Compound; Space group; Case; Method; Surface energy σ [J/m²]
La2Pd4InGa; P-3m1; (10-12) surface, ending in Pd over LaPd; r2SCAN; 1.03
triclinic C11H11NO5Zn; P-1, no. 2; (-111) face, terminated by 3 H, with OH3 beneath; r2SCAN+rVV10; 0.24
monoclinic Cu(IO3)2 (copper(II) iodate); P21, no. 4; (10-1) face, terminated by O (out of IO), with O, I (out of IO) and IO beneath; r2SCAN; 0.35
orthorhombic BiInS3; Pnma, no. 62; (103) face, S-terminated, with 3 S beneath; r2SCAN+rVV10; 0.44
Sc2SeS2; Immm; (010) surface, ending in Sc2SeS2 over Sc2SeS2; r2SCAN; 0.45
orthorhombic Nd2Te3 (neodymium(III) telluride); Pnma, no. 62; (101) face, Te-terminated, with Te and Te beneath; r2SCAN+rVV10; 0.64
tetragonal FeAl3 (iron trialuminide); P42/mnm, no. 136; (111) face, terminated by half a plane of Al, with Al beneath; r2SCAN; 1.87
monoclinic MgSc5N6; C2/m, no. 12; (10-1) face, MgSc5N6-terminated, with MgSc5N6 beneath; r2SCAN; 1.31
orthorhombic FeAlF5; Immm, no. 71; (110) face, terminated by half a plane of F, with F and FeAlF2 beneath; r2SCAN+U; 0.65
MgCdZn2Te4; I-42m; (001) surface, ending in half a plane of Zn over 2 Te; r2SCAN+rVV10; 0.48
orthorhombic LiCaSi2; Pnma, no. 62; (100) face, terminated by half a plane of Li, with Ca beneath; r2SCAN; 0.86
orthorhombic Cs2Li3GaO4; Ibam, no. 72; (001) face, terminated by half a plane of Cs, with 2 O beneath; r2SCAN; 0.27